* decomposition of adsorbed C2H5 to adsorbed CH3 and adsorbed CH2 on the Mo(110) surface: r2SCAN+rVV10//rev-vdW-DF2 (remark: the same calculation in rev-vdW-DF2 missed its lab check) forward activation barrier from the adsorbed reactant 1.35 eV
* dissociation of adsorbed H2 into 2 adsorbed H atoms on Ir(111) at an EtCp coverage of 2.5 nm⁻², surface cell area 1.61 nm²: rev-vdW-DF2 (remark: this method missed its lab check on clean surfaces' barriers; it may split as it lands; the saddle is mainly another motion than the bond's breaking) forward activation barrier from the adsorbed reactant 0.41 eV
* elementary step cyclo[CCH2CH2CHCHCH2CH2CH]* → cyclo[CCCH2CH2CHCHCH2CH2]* + H* on the Ru(0001) surface: r2SCAN+rVV10//rev-vdW-DF2 (remark: the same calculation in rev-vdW-DF2 missed its lab check) forward activation barrier from the adsorbed reactant 0.08 eV
* Si2Cl6* → 2 SiCl3* on Si-terminated NbSi2(10-12): rev-vdW-DF2 (remark: this method missed its lab check; the path may rise further; only an estimate, as no saddle converged) forward activation barrier from the adsorbed reactant 0.30 eV, saddle-point energy with respect to the gaseous reactant -0.22 eV
* the reaction MoO2Br* → MoOBr* + O* on Mo/N-terminated β-Mo2N(001): r2SCAN+rVV10//rev-vdW-DF2 (remark: the same calculation in rev-vdW-DF2 missed its lab check) forward activation barrier from the adsorbed reactant 1.09 eV
* the reaction CH3C(C)CH3* → CH3C(C)CH2* + H* on Rh(111): r2SCAN+rVV10//rev-vdW-DF2 (remark: the same calculation in rev-vdW-DF2 missed its lab check; the slab's lower magnetic state isn't used) forward activation barrier from the adsorbed reactant 0.69 eV
* reaction Pt(CH2)(CH3)2(Cp)* → Pt(CH3)2(Cp)* + CH2* on Si-terminated PtSi(011) (axes b < a < c): optB88-vdW//rev-vdW-DF2 (remark: the same calculation in rev-vdW-DF2 missed its lab check) forward activation barrier from the adsorbed reactant 1.14 eV
* the reaction CHNH2* → CNH2* + H* on Ni(111): rev-vdW-DF2 (remark: this method missed its lab check) forward activation barrier from the adsorbed reactant 0.16 eV
* Al(N(CH3)2)2F* → Al(N(CH3)2)2* + F* on the Al-terminated RuAl(100) surface: r2SCAN+rVV10//rev-vdW-DF2 (remark: the same calculation in rev-vdW-DF2 missed its lab check) forward activation barrier from the adsorbed reactant 1.42 eV, saddle-point energy with respect to the gaseous reactant -2.28 eV
* SiH3Br* dissociation into SiH2Br* and H* on the Si-terminated C49-TiSi2(021) surface (a < c < b): r2SCAN+rVV10//rev-vdW-DF2 (remark: the same calculation in rev-vdW-DF2 missed its lab check; the saddle has no imaginary mode on a rigid slab) forward activation barrier from the adsorbed reactant 0.01 eV, saddle-point energy with respect to the gaseous reactant -0.31 eV
* reaction AlH(CH3)2* → Al(CH3)2* + H* on Al-terminated θ-CuAl2(001) precovered with 2.2 acac per nm², 1.83 nm² cell, acac: acetylacetonate: optB88-vdW//rev-vdW-DF2 (remark: the same calculation in rev-vdW-DF2 missed its lab check on clean surfaces' barriers; the surface itself rearranges; the layer rearranges into a lower form than its reference; the layer has a lower arrangement that the search missed; counts from the reactant's rearranged layer) forward activation barrier from the adsorbed reactant 0.54 eV
* AlH(CH3)2Cl* dissociation to AlH(CH3)2* + Cl* on the RhAl(110) surface exposing both Al and Rh: rev-vdW-DF2 (remark: this method missed its lab check; a bond is so stretched that an adsorbate may be little more than its pieces; the barrier may be far too high, as the path may not begin at the reactant's lowest pose; only an estimate, as no saddle converged) forward activation barrier from the adsorbed reactant 0.26 eV
* Cl abstraction from adsorbed SiCl2OC(CH3)(CHC(CH3)(O)), giving SiClOC(CH3)(CHC(CH3)(O))* + Cl*, on Co/Si-terminated CoSi(100): RPBE//rev-vdW-DF2 (remark: the top lies below the separated reactants or products) forward activation barrier from the adsorbed reactant 0.39 eV
* dissociation of adsorbed SiHI into SiH* and I* on Si-terminated t-MoSi2(112) (tetragonal): r2SCAN+rVV10//rev-vdW-DF2 (remark: the same calculation in rev-vdW-DF2 missed its lab check; the surface itself rearranges) forward activation barrier from the adsorbed reactant 0.18 eV
* decomposition of surface-bound CH3O to surface-bound CH3 and oxygen adatom on W(110): optB88-vdW//rev-vdW-DF2 (remark: the same calculation in rev-vdW-DF2 missed its lab check) forward activation barrier from the adsorbed reactant 1.11 eV